| Formula | Case | Theory | Remark | Mean formation energy per adsorbate at 3.6 per nm², referenced to CH4(g), NH3(g) and H2(g) [eV] |
|---|---|---|---|---|
| adlayer of Me-amd on Al/Cu-terminated θ-CuAl2(101) | 1.41 nm² cell, Me-amd: N,N'-dimethylacetamidinate | r2SCAN+rVV10//rev-vdW-DF2 | not checked against measurements; the surface itself rearranges; at best metastable in rev-vdW-DF2 | 3.71 |